Relaxed structures from a DFT study of F on O's site next to P on Si's site in Si2N2O (Cmc21)

They can include metastable forms and reference structures, such as a clean host or a free molecule. Learned potentials proposed many of the starting structures, and made any amorphous part.

A periodic cell (FN64O31PSi63, charge +1, net moment 1 μB), relaxed in HSE06:
160
Lattice="-4.4433 -8.2584 -9.7141 4.4433 8.2584 -9.7141 13.33 2.7528 0" pbc="T T T"
N 1.945 -0.673 -17.753
N 6.398 2.073 -17.753
N 11.377 2.076 -17.754
O 8.89 1.146 -17.23
O 13.327 3.904 -17.23
Si 1.571 0.834 -16.994
Si 7.317 0.833 -16.992
Si 10.462 0.83 -16.997
Si 11.755 3.584 -17.012
N 2.461 -2.07 -15.324
N 1.939 0.686 -15.318
N 6.944 0.68 -15.321
N 10.843 0.687 -15.319
N 2.501 3.435 -15.332
N 6.391 3.432 -15.327
N 11.371 3.443 -15.332
O 8.889 -1.142 -14.793
O 4.45 1.598 -14.843
O 8.88 4.358 -14.822
O -0.026 -1.122 -14.688
Si 1.569 -0.818 -14.552
Si 7.312 -0.83 -14.565
Si 10.466 -0.839 -14.587
Si 2.886 1.929 -14.583
Si 6.016 1.923 -14.576
Si 11.732 1.953 -14.565
Si 7.301 4.682 -14.576
Si 10.445 4.697 -14.631
N 2.486 -3.439 -12.898
N 6.387 -3.444 -12.901
N 1.98 -0.676 -12.892
N 6.9 -0.693 -12.904
N 10.864 -0.71 -12.916
N 2.558 2.084 -12.902
N 6.38 2.071 -12.899
N 11.217 2.093 -12.886
N 6.956 4.82 -12.898
N 10.801 4.811 -12.907
N 15.288 7.579 -12.906
O 0.007 -4.376 -12.382
O 4.435 -1.628 -12.358
O 8.845 1.056 -12.384
O 4.46 3.938 -12.373
F 13.471 3.919 -12.407
O 8.879 6.655 -12.362
Si -1.556 -4.71 -12.14
Si 1.579 -4.69 -12.14
Si 2.866 -1.942 -12.133
Si 6.006 -1.944 -12.138
Si 10.395 0.715 -12.135
Si 1.678 0.833 -12.143
Si 7.259 0.803 -12.14
P 10.667 3.406 -12.082
Si 2.893 3.6 -12.142
Si 6.023 3.583 -12.141
Si 7.297 6.335 -12.14
Si 10.447 6.374 -12.12
N -1.947 -4.836 -10.471
N 1.951 -4.832 -10.468
N 6.925 -4.828 -10.469
N 2.461 -2.08 -10.468
N 6.398 -2.079 -10.469
N 1.976 0.688 -10.472
N 6.92 0.673 -10.466
N 10.833 0.658 -10.485
N 2.5 3.44 -10.473
N 6.401 3.429 -10.47
N 11.234 3.436 -10.536
N 6.908 6.19 -10.473
N 10.829 6.201 -10.46
N 11.385 8.937 -10.471
N 15.274 8.938 -10.471
O 4.435 -3.885 -9.955
O -0.02 -1.057 -9.994
O 8.887 -1.144 -9.956
O 0.002 -6.661 -9.948
O 4.448 1.618 -9.946
O 8.859 4.413 -9.93
O 4.433 7.119 -9.947
O 13.332 7.105 -9.945
Si -1.57 -6.344 -9.71
Si 1.574 -6.337 -9.71
Si 2.861 -3.582 -9.71
Si 6.008 -3.582 -9.714
Si 10.46 -0.851 -9.704
Si 1.566 -0.815 -9.722
Si 7.311 -0.833 -9.714
Si 2.879 1.939 -9.708
Si 6.018 1.927 -9.706
Si 11.737 1.922 -9.748
Si 7.273 4.694 -9.704
Si 10.413 4.737 -9.665
Si 6.002 7.439 -9.709
Si 11.768 7.441 -9.702
Si 14.905 7.432 -9.712
Si 16.19 10.184 -9.714
N 11.366 2.09 -8.079
N -1.952 -6.184 -8.04
N 2.494 -3.433 -8.038
N 6.384 -3.429 -8.038
N 1.935 -0.682 -8.049
N 6.94 -0.677 -8.041
N 10.846 -0.677 -8.045
N 2.486 2.074 -8.044
N 6.399 2.077 -8.038
N 6.915 4.835 -8.035
N 10.85 4.838 -8.032
N 11.377 7.584 -8.035
N 15.282 7.581 -8.038
O 0.004 -4.36 -7.532
O 4.438 -1.597 -7.519
O 8.89 1.146 -7.536
O 4.44 3.892 -7.527
O 13.326 3.898 -7.529
O 8.881 6.64 -7.511
Si -1.566 -4.677 -7.287
Si 1.574 -4.679 -7.286
Si 2.863 -1.922 -7.29
Si 6.01 -1.913 -7.296
Si 1.57 0.828 -7.289
Si 7.319 0.832 -7.287
Si 10.462 0.833 -7.297
Si 2.869 3.578 -7.288
Si 6.01 3.58 -7.279
Si 11.759 3.578 -7.283
Si 7.3 6.339 -7.278
Si 10.457 6.349 -7.268
N 2.489 -2.071 -5.616
N 6.396 -2.058 -5.615
N 1.95 0.678 -5.619
N 6.946 0.684 -5.613
N 10.842 0.683 -5.627
N 2.496 3.426 -5.618
N 6.388 3.433 -5.609
N 11.367 3.428 -5.62
N 10.842 6.183 -5.609
O -0.004 -1.139 -5.106
O 8.895 -1.146 -5.099
O 4.447 1.6 -5.098
O 8.877 4.379 -5.104
Si 1.568 -0.826 -4.861
Si 7.329 -0.817 -4.863
Si 10.47 -0.824 -4.864
Si 2.874 1.916 -4.861
Si 6.017 1.924 -4.856
Si 11.755 1.925 -4.858
Si 7.303 4.681 -4.856
Si 10.452 4.675 -4.857
N 1.941 -0.684 -3.189
N 6.946 -0.696 -3.187
N 2.497 2.056 -3.188
N 6.397 2.061 -3.184
N 11.38 2.07 -3.187
O 8.89 1.133 -2.677
O 13.326 3.899 -2.664
Si 1.566 0.822 -2.428
Si 7.322 0.825 -2.426
Si 10.463 0.825 -2.431
Si 11.753 3.576 -2.427
N 1.947 0.679 -0.756

A periodic cell (FN64O31PSi63), relaxed in HSE06:
160
Lattice="-4.4433 -8.2584 -9.7141 4.4433 8.2584 -9.7141 13.33 2.7528 0" pbc="T T T"
N 1.942 -0.668 -17.751
N 6.402 2.073 -17.751
N 11.371 2.077 -17.756
O 8.892 1.139 -17.232
O 13.321 3.902 -17.227
Si 1.564 0.836 -16.991
Si 7.319 0.828 -16.993
Si 10.466 0.829 -16.989
Si 11.746 3.582 -16.998
N 2.447 -2.065 -15.317
N 1.939 0.687 -15.316
N 6.946 0.678 -15.322
N 10.849 0.684 -15.32
N 2.504 3.434 -15.332
N 6.397 3.434 -15.324
N 11.358 3.444 -15.333
O 8.887 4.378 -14.851
O 8.886 -1.149 -14.777
O 4.456 1.6 -14.84
O -0.043 -1.109 -14.689
Si 7.307 -0.833 -14.563
Si 10.467 -0.835 -14.583
Si 2.89 1.928 -14.581
Si 6.024 1.924 -14.573
Si 7.317 4.685 -14.577
Si 10.459 4.707 -14.597
Si 1.545 -0.814 -14.548
Si 11.705 1.969 -14.518
N 2.476 -3.439 -12.897
N 6.376 -3.449 -12.903
N 1.969 -0.673 -12.89
N 6.851 -0.697 -12.915
N 10.89 -0.718 -12.923
N 2.568 2.08 -12.899
N 6.394 2.072 -12.897
N 11.166 2.102 -12.885
N 6.956 4.831 -12.903
N 10.801 4.813 -12.911
N 15.3 7.578 -12.908
O 0.012 -4.397 -12.376
O 8.834 0.914 -12.417
O 4.473 3.932 -12.365
F 13.475 3.941 -12.41
O 4.415 -1.641 -12.344
O 8.88 6.683 -12.338
Si 10.409 0.721 -12.156
Si -1.555 -4.712 -12.141
Si 1.583 -4.698 -12.138
Si 5.988 -1.951 -12.139
Si 2.844 -1.941 -12.129
Si 1.665 0.838 -12.141
Si 7.256 0.785 -12.145
P 10.331 3.377 -12.074
Si 2.903 3.597 -12.141
Si 6.043 3.587 -12.139
Si 7.307 6.341 -12.136
Si 10.458 6.336 -12.136
N -1.948 -4.836 -10.472
N 1.953 -4.835 -10.466
N 6.915 -4.828 -10.473
N 2.441 -2.081 -10.466
N 6.395 -2.08 -10.472
N 1.977 0.685 -10.471
N 6.92 0.671 -10.468
N 10.823 0.66 -10.493
N 2.5 3.44 -10.473
N 6.413 3.433 -10.466
N 11.195 3.441 -10.549
N 6.891 6.191 -10.474
N 10.828 6.205 -10.461
N 11.388 8.94 -10.469
N 15.278 8.936 -10.473
O 4.43 -3.876 -9.955
O -0.037 -1.053 -9.99
O 0.002 -6.659 -9.94
O 8.887 -1.157 -9.943
O 4.452 1.626 -9.943
O 8.856 4.468 -9.854
O 4.427 7.13 -9.944
O 13.331 7.112 -9.94
Si 11.706 1.971 -9.788
Si -1.573 -6.341 -9.709
Si 1.577 -6.34 -9.707
Si 2.854 -3.579 -9.709
Si 6.006 -3.579 -9.712
Si 1.542 -0.814 -9.722
Si 7.312 -0.834 -9.714
Si 10.462 -0.838 -9.712
Si 2.88 1.935 -9.71
Si 6.026 1.931 -9.708
Si 7.275 4.705 -9.692
Si 10.44 4.721 -9.675
Si 5.999 7.441 -9.708
Si 11.758 7.434 -9.708
Si 14.903 7.431 -9.712
Si 16.184 10.187 -9.712
N 11.37 2.091 -8.086
N -1.956 -6.184 -8.039
N 2.491 -3.433 -8.037
N 6.385 -3.429 -8.041
N 1.931 -0.684 -8.05
N 6.934 -0.676 -8.044
N 10.849 -0.678 -8.048
N 2.484 2.07 -8.046
N 6.404 2.079 -8.038
N 6.89 4.845 -8.026
N 10.863 4.845 -8.03
N 11.371 7.586 -8.038
N 15.283 7.58 -8.039
O 0.005 -4.367 -7.528
O 4.436 -1.598 -7.523
O 8.894 1.138 -7.535
O 4.433 3.879 -7.524
O 13.328 3.898 -7.513
O 8.874 6.64 -7.493
Si -1.568 -4.676 -7.289
Si 1.577 -4.681 -7.281
Si 2.861 -1.921 -7.29
Si 6.011 -1.916 -7.292
Si 1.569 0.824 -7.287
Si 7.322 0.83 -7.288
Si 10.473 0.838 -7.308
Si 2.862 3.574 -7.288
Si 6.005 3.579 -7.276
Si 11.756 3.576 -7.29
Si 7.292 6.343 -7.27
Si 10.456 6.344 -7.273
N 2.484 -2.071 -5.619
N 6.404 -2.054 -5.622
N 1.956 0.674 -5.619
N 6.949 0.686 -5.614
N 10.848 0.682 -5.632
N 2.487 3.419 -5.621
N 6.385 3.433 -5.607
N 11.361 3.426 -5.622
N 10.841 6.181 -5.612
O -0.004 -1.134 -5.103
O 8.9 -1.139 -5.097
O 4.448 1.602 -5.093
O 8.869 4.386 -5.103
Si 1.569 -0.828 -4.859
Si 7.329 -0.82 -4.86
Si 10.474 -0.823 -4.866
Si 2.873 1.915 -4.861
Si 6.021 1.922 -4.855
Si 11.753 1.926 -4.862
Si 7.293 4.687 -4.855
Si 10.448 4.676 -4.863
N 1.938 -0.684 -3.187
N 6.943 -0.695 -3.189
N 2.497 2.05 -3.188
N 6.407 2.059 -3.185
N 11.379 2.068 -3.189
O 8.892 1.125 -2.675
O 13.321 3.899 -2.66
Si 1.564 0.821 -2.428
Si 7.321 0.814 -2.427
Si 10.466 0.82 -2.432
Si 11.747 3.575 -2.429
N 1.945 0.682 -0.756

A periodic cell (FN64O31PSi63, charge -2), relaxed in HSE06:
160
Lattice="-4.4433 -8.2584 -9.7141 4.4433 8.2584 -9.7141 13.33 2.7528 0" pbc="T T T"
N 1.932 -0.685 -17.758
N 6.409 2.083 -17.755
N 11.385 2.078 -17.782
O 8.901 1.144 -17.26
O 13.337 3.906 -17.279
Si 1.567 0.824 -17.001
Si 7.33 0.833 -17.001
Si 10.477 0.834 -17.01
Si 11.758 3.592 -17.02
N 10.855 0.675 -15.355
N 11.375 3.44 -15.386
N 2.434 -2.073 -15.323
N 1.944 0.679 -15.323
N 6.97 0.697 -15.326
N 2.507 3.422 -15.319
N 6.369 3.448 -15.328
O 8.805 4.609 -15.204
O 8.899 -1.142 -14.759
O 4.469 1.585 -14.83
O -0.046 -1.12 -14.717
Si 1.53 -0.82 -14.553
Si 7.32 -0.818 -14.564
Si 10.482 -0.807 -14.562
Si 2.9 1.914 -14.577
Si 6.039 1.934 -14.575
Si 10.344 4.598 -14.578
Si 7.304 4.729 -14.641
Si 11.69 1.978 -14.543
N 10.759 4.932 -12.95
N 2.474 -3.432 -12.898
N 6.383 -3.438 -12.91
N 1.965 -0.673 -12.894
N 6.866 -0.679 -12.917
N 10.909 -0.684 -12.902
N 2.595 2.068 -12.891
N 6.427 2.079 -12.903
N 11.178 2.1 -12.926
N 6.997 4.847 -12.939
N 15.313 7.565 -12.893
P 9.926 3.38 -12.735
F 13.486 3.968 -12.476
O 0.015 -4.405 -12.363
O 4.426 -1.631 -12.385
O 8.873 0.894 -12.354
O 4.503 3.931 -12.365
O 8.873 6.775 -12.294
Si 5.998 -1.936 -12.154
Si 6.087 3.599 -12.153
Si -1.561 -4.691 -12.131
Si 1.588 -4.693 -12.137
Si 2.857 -1.931 -12.136
Si 1.648 0.841 -12.145
Si 7.294 0.795 -12.137
Si 10.479 0.797 -12.104
Si 2.931 3.588 -12.139
Si 10.453 6.348 -12.107
Si 7.326 6.359 -12.144
N -1.955 -4.835 -10.461
N 1.962 -4.824 -10.467
N 6.921 -4.826 -10.487
N 2.503 -2.064 -10.467
N 6.392 -2.074 -10.488
N 1.954 0.682 -10.472
N 6.911 0.669 -10.47
N 2.509 3.435 -10.476
N 6.437 3.434 -10.475
N 6.903 6.173 -10.481
N 11.401 8.949 -10.467
N 15.292 8.932 -10.481
N 10.851 0.675 -10.439
N 10.811 6.219 -10.432
N 11.518 3.483 -10.258
O 4.438 -3.894 -9.959
O 4.438 7.132 -9.975
O 0.011 -6.645 -9.945
O 0.014 -1.246 -9.917
O 8.883 -1.154 -9.94
O 4.448 1.633 -9.941
O 8.908 4.43 -9.883
O 13.334 7.129 -9.935
Si -1.566 -6.338 -9.709
Si 1.589 -6.333 -9.712
Si 2.867 -3.569 -9.711
Si 6.012 -3.575 -9.725
Si 1.547 -0.832 -9.713
Si 7.309 -0.833 -9.713
Si 10.461 -0.818 -9.701
Si 2.869 1.928 -9.708
Si 6.029 1.935 -9.715
Si 11.777 1.986 -9.708
Si 10.535 4.643 -9.709
Si 7.348 4.688 -9.704
Si 6.012 7.425 -9.719
Si 11.749 7.425 -9.705
Si 14.907 7.429 -9.72
Si 16.195 10.189 -9.73
N 6.397 -3.424 -8.071
N 1.953 -0.651 -8.051
N 6.919 -0.68 -8.053
N 15.298 7.583 -8.054
N -1.934 -6.203 -8.034
N 2.474 -3.414 -8.048
N 10.815 -0.713 -8.02
N 11.434 2.008 -7.975
N 2.482 2.083 -8.042
N 6.408 2.074 -8.042
N 6.927 4.835 -8.033
N 10.792 4.848 -7.985
N 11.375 7.592 -8.029
O 4.431 -1.583 -7.551
O -0.005 -4.372 -7.533
O 8.89 1.123 -7.518
O 4.449 3.884 -7.52
O 13.315 3.924 -7.484
O 8.864 6.703 -7.466
Si -1.575 -4.69 -7.282
Si 1.57 -4.67 -7.29
Si 2.861 -1.901 -7.291
Si 6.003 -1.932 -7.277
Si 1.55 0.842 -7.285
Si 7.316 0.812 -7.284
Si 10.469 0.81 -7.271
Si 2.871 3.585 -7.284
Si 6.025 3.577 -7.284
Si 11.728 3.573 -7.32
Si 7.298 6.34 -7.272
Si 10.443 6.345 -7.272
N 6.408 -2.097 -5.642
N 2.395 -2.034 -5.645
N 1.939 0.702 -5.611
N 6.94 0.661 -5.613
N 10.812 0.662 -5.588
N 2.496 3.438 -5.614
N 6.397 3.422 -5.612
N 11.343 3.436 -5.622
N 10.835 6.21 -5.599
O 8.889 -1.168 -5.062
O -0.039 -1.109 -5.088
O 4.447 1.611 -5.081
O 8.867 4.404 -5.093
Si 7.296 -0.878 -4.858
Si 1.529 -0.798 -4.86
Si 2.87 1.931 -4.855
Si 6.03 1.907 -4.856
Si 11.716 1.938 -4.87
Si 7.29 4.686 -4.856
Si 10.452 4.692 -4.874
Si 10.457 -0.846 -4.843
N 1.92 -0.679 -3.187
N 6.93 -0.675 -3.186
N 2.492 2.066 -3.181
N 6.421 2.071 -3.188
N 11.37 2.073 -3.188
O 8.9 1.125 -2.671
O 13.323 3.908 -2.656
Si 1.567 0.828 -2.426
Si 7.324 0.81 -2.431
Si 10.471 0.815 -2.435
Si 11.747 3.58 -2.44
N 1.959 0.676 -0.756

A periodic cell (FN64O31PSi63, charge +1, net moment 1 μB), relaxed in DD-r2SCAN (31.1% exact exchange):
160
Lattice="-4.4162 -8.2106 -9.6588 4.4162 8.2106 -9.6588 13.2486 2.7369 0" pbc="T T T"
N 1.93 -0.669 -17.651
N 6.355 2.06 -17.651
N 11.314 2.063 -17.652
O 8.837 1.143 -17.136
O 13.247 3.885 -17.137
Si 1.562 0.831 -16.899
Si 7.275 0.83 -16.896
Si 10.399 0.827 -16.901
Si 11.686 3.566 -16.916
N 2.453 -2.055 -15.236
N 1.923 0.685 -15.23
N 6.907 0.679 -15.233
N 10.773 0.686 -15.23
N 2.492 3.419 -15.243
N 6.349 3.416 -15.238
N 11.309 3.427 -15.244
O 4.423 1.588 -14.758
O 8.836 -1.136 -14.713
O 8.829 4.331 -14.738
O -0.024 -1.118 -14.609
Si 1.56 -0.814 -14.471
Si 7.269 -0.825 -14.483
Si 10.403 -0.834 -14.505
Si 2.868 1.919 -14.5
Si 5.979 1.912 -14.493
Si 11.663 1.942 -14.482
Si 7.26 4.655 -14.493
Si 10.384 4.671 -14.548
N 2.478 -3.419 -12.824
N 6.344 -3.425 -12.826
N 1.963 -0.672 -12.818
N 6.864 -0.69 -12.829
N 10.795 -0.707 -12.842
N 2.538 2.071 -12.828
N 6.339 2.059 -12.825
N 11.154 2.082 -12.812
N 6.919 4.792 -12.823
N 10.733 4.783 -12.833
N 15.191 7.535 -12.832
O 0.009 -4.348 -12.316
O 4.409 -1.614 -12.292
O 8.793 1.05 -12.319
O 4.433 3.913 -12.309
F 13.381 3.89 -12.344
O 8.827 6.618 -12.296
Si -1.543 -4.681 -12.072
Si 1.571 -4.66 -12.072
Si 2.85 -1.928 -12.065
Si 5.97 -1.931 -12.07
Si 10.333 0.711 -12.068
Si 1.66 0.828 -12.075
Si 7.218 0.8 -12.072
Si 2.875 3.58 -12.074
Si 5.986 3.564 -12.072
Si 7.255 6.3 -12.072
Si 10.386 6.34 -12.052
P 10.615 3.389 -12.014
N 11.17 3.42 -10.477
N -1.928 -4.804 -10.411
N 1.935 -4.801 -10.408
N 6.89 -4.796 -10.409
N 2.453 -2.064 -10.408
N 6.355 -2.064 -10.408
N 1.955 0.688 -10.412
N 6.886 0.672 -10.406
N 10.762 0.658 -10.425
N 2.491 3.424 -10.412
N 6.357 3.413 -10.41
N 6.873 6.158 -10.413
N 10.76 6.169 -10.4
N 11.322 8.889 -10.41
N 15.177 8.89 -10.41
O 0.004 -6.624 -9.896
O 4.409 -3.863 -9.903
O -0.02 -1.054 -9.941
O 8.835 -1.138 -9.904
O 4.421 1.607 -9.895
O 8.806 4.387 -9.877
O 4.407 7.077 -9.894
O 13.252 7.063 -9.892
Si -1.558 -6.307 -9.655
Si 1.565 -6.299 -9.655
Si 2.846 -3.56 -9.656
Si 5.972 -3.561 -9.659
Si 1.556 -0.81 -9.667
Si 7.269 -0.827 -9.66
Si 10.397 -0.845 -9.65
Si 2.863 1.927 -9.655
Si 5.981 1.916 -9.652
Si 11.666 1.912 -9.694
Si 5.967 7.396 -9.655
Si 14.815 7.39 -9.657
Si 16.094 10.126 -9.66
Si 7.232 4.667 -9.65
Si 10.351 4.711 -9.61
Si 11.699 7.399 -9.647
N -1.933 -6.148 -7.994
N 2.486 -3.414 -7.992
N 6.341 -3.41 -7.991
N 1.92 -0.679 -8.002
N 6.905 -0.674 -7.995
N 10.776 -0.673 -7.998
N 2.478 2.061 -7.998
N 6.355 2.064 -7.992
N 11.303 2.078 -8.033
N 6.879 4.806 -7.988
N 10.78 4.81 -7.986
N 11.314 7.54 -7.989
N 15.184 7.537 -7.991
O 0.005 -4.331 -7.493
O 4.412 -1.584 -7.481
O 8.838 1.143 -7.498
O 4.414 3.873 -7.489
O 13.247 3.879 -7.491
O 8.828 6.605 -7.473
Si 5.975 -1.9 -7.255
Si 10.399 0.831 -7.257
Si -1.554 -4.648 -7.246
Si 1.566 -4.649 -7.245
Si 2.848 -1.909 -7.249
Si 1.561 0.825 -7.248
Si 7.276 0.83 -7.247
Si 2.854 3.559 -7.248
Si 5.974 3.561 -7.239
Si 11.69 3.56 -7.243
Si 7.258 6.304 -7.237
Si 10.394 6.314 -7.228
N 2.481 -2.056 -5.583
N 6.353 -2.043 -5.582
N 1.935 0.677 -5.587
N 6.91 0.684 -5.581
N 10.773 0.682 -5.594
N 2.487 3.409 -5.586
N 6.346 3.416 -5.577
N 11.305 3.411 -5.588
N 10.772 6.151 -5.576
O -0.001 -1.134 -5.081
O 8.842 -1.14 -5.074
O 4.422 1.589 -5.073
O 8.824 4.352 -5.08
Si 1.56 -0.821 -4.834
Si 7.287 -0.811 -4.836
Si 10.407 -0.818 -4.837
Si 2.859 1.905 -4.835
Si 5.982 1.914 -4.83
Si 11.686 1.914 -4.831
Si 10.389 4.649 -4.83
Si 7.261 4.655 -4.829
N 1.927 -0.681 -3.17
N 6.91 -0.691 -3.168
N 2.49 2.043 -3.17
N 6.355 2.049 -3.166
N 11.319 2.057 -3.168
O 8.838 1.131 -2.666
O 13.246 3.88 -2.653
Si 1.558 0.819 -2.415
Si 7.28 0.824 -2.413
Si 10.401 0.823 -2.418
Si 11.684 3.558 -2.414
N 1.932 0.679 -0.751

A periodic cell (FN64O31PSi63), relaxed in DD-r2SCAN (31.1% exact exchange):
160
Lattice="-4.4162 -8.2106 -9.6588 4.4162 8.2106 -9.6588 13.2486 2.7369 0" pbc="T T T"
N 6.361 2.061 -17.65
N 11.31 2.066 -17.654
N 1.93 -0.663 -17.65
O 8.842 1.137 -17.138
O 13.243 3.885 -17.135
Si 1.558 0.835 -16.896
Si 7.28 0.827 -16.897
Si 10.406 0.827 -16.893
Si 11.68 3.564 -16.904
N 2.44 -2.049 -15.23
N 1.925 0.688 -15.229
N 6.912 0.678 -15.235
N 10.781 0.684 -15.232
N 2.498 3.418 -15.244
N 6.358 3.418 -15.236
N 11.298 3.429 -15.246
O 4.432 1.592 -14.754
O 8.838 4.353 -14.767
O 8.836 -1.142 -14.695
O -0.04 -1.103 -14.609
Si 1.538 -0.808 -14.466
Si 7.267 -0.827 -14.481
Si 10.407 -0.829 -14.501
Si 2.874 1.918 -14.498
Si 5.991 1.915 -14.49
Si 7.278 4.659 -14.495
Si 10.4 4.682 -14.516
Si 11.638 1.96 -14.436
N 10.827 -0.714 -12.85
N 2.47 -3.419 -12.824
N 6.335 -3.429 -12.829
N 1.953 -0.668 -12.816
N 6.814 -0.693 -12.842
N 2.55 2.069 -12.825
N 6.359 2.061 -12.824
N 11.103 2.092 -12.811
N 6.92 4.805 -12.83
N 10.735 4.787 -12.838
N 15.207 7.535 -12.835
O 8.785 0.903 -12.357
O 0.018 -4.369 -12.311
O 4.39 -1.626 -12.278
O 4.448 3.906 -12.301
F 13.386 3.913 -12.348
O 8.831 6.645 -12.273
Si -1.538 -4.683 -12.074
Si 1.579 -4.668 -12.07
Si 2.83 -1.926 -12.061
Si 5.952 -1.936 -12.071
Si 10.349 0.717 -12.089
Si 1.648 0.835 -12.074
Si 7.218 0.783 -12.078
Si 2.888 3.577 -12.073
Si 6.01 3.568 -12.071
Si 7.268 6.307 -12.068
Si 10.399 6.304 -12.068
P 10.276 3.361 -12.008
N 11.129 3.425 -10.49
N -1.925 -4.804 -10.413
N 1.941 -4.803 -10.406
N 6.882 -4.796 -10.413
N 2.433 -2.065 -10.406
N 6.355 -2.063 -10.413
N 1.959 0.687 -10.412
N 6.889 0.672 -10.408
N 10.755 0.66 -10.433
N 2.494 3.424 -10.413
N 6.372 3.418 -10.406
N 6.858 6.16 -10.414
N 10.762 6.175 -10.402
N 11.329 8.893 -10.41
N 15.184 8.889 -10.413
O 0.007 -6.621 -9.888
O 4.406 -3.852 -9.904
O 8.837 -1.151 -9.891
O -0.035 -1.046 -9.939
O 4.428 1.615 -9.893
O 4.404 7.09 -9.892
O 13.254 7.072 -9.888
O 8.805 4.447 -9.795
Si -1.557 -6.303 -9.655
Si 1.571 -6.301 -9.654
Si 2.841 -3.556 -9.655
Si 5.972 -3.557 -9.659
Si 1.533 -0.807 -9.668
Si 7.273 -0.828 -9.661
Si 10.402 -0.833 -9.659
Si 2.866 1.925 -9.657
Si 5.993 1.921 -9.655
Si 11.638 1.962 -9.735
Si 5.965 7.401 -9.654
Si 11.692 7.394 -9.654
Si 14.816 7.39 -9.658
Si 16.09 10.13 -9.658
Si 7.234 4.68 -9.638
Si 10.378 4.698 -9.62
N -1.934 -6.147 -7.993
N 2.485 -3.413 -7.991
N 6.345 -3.408 -7.996
N 1.917 -0.68 -8.004
N 6.901 -0.671 -7.999
N 10.782 -0.673 -8.002
N 2.478 2.058 -8.001
N 6.363 2.067 -7.992
N 11.309 2.081 -8.04
N 6.854 4.819 -7.98
N 10.798 4.819 -7.984
N 11.31 7.544 -7.992
N 15.188 7.537 -7.993
O 0.01 -4.337 -7.489
O 4.413 -1.584 -7.485
O 8.844 1.136 -7.498
O 4.409 3.861 -7.486
O 13.251 3.88 -7.475
O 8.824 6.605 -7.455
Si 2.849 -1.907 -7.25
Si 5.977 -1.901 -7.253
Si 10.412 0.837 -7.268
Si 11.689 3.559 -7.25
Si 1.571 -4.65 -7.241
Si -1.553 -4.646 -7.249
Si 1.563 0.822 -7.247
Si 7.282 0.829 -7.248
Si 2.848 3.556 -7.248
Si 5.971 3.562 -7.237
Si 7.252 6.31 -7.23
Si 10.396 6.311 -7.233
N 2.479 -2.055 -5.587
N 6.364 -2.037 -5.59
N 1.944 0.673 -5.587
N 6.916 0.686 -5.583
N 10.781 0.682 -5.6
N 2.48 3.403 -5.59
N 6.345 3.418 -5.575
N 11.301 3.411 -5.59
N 10.774 6.15 -5.579
O 0.001 -1.127 -5.079
O 8.85 -1.132 -5.074
O 4.426 1.593 -5.069
O 8.818 4.361 -5.08
Si 1.563 -0.822 -4.833
Si 7.29 -0.813 -4.835
Si 10.414 -0.816 -4.84
Si 2.861 1.905 -4.835
Si 5.988 1.912 -4.829
Si 11.687 1.917 -4.836
Si 7.254 4.661 -4.829
Si 10.387 4.65 -4.837
N 1.926 -0.679 -3.169
N 6.91 -0.69 -3.172
N 2.492 2.039 -3.17
N 6.368 2.048 -3.167
N 11.32 2.057 -3.171
O 8.843 1.124 -2.665
O 13.244 3.881 -2.65
Si 1.558 0.819 -2.416
Si 7.282 0.813 -2.415
Si 10.406 0.819 -2.42
Si 11.68 3.558 -2.417
N 1.932 0.683 -0.751
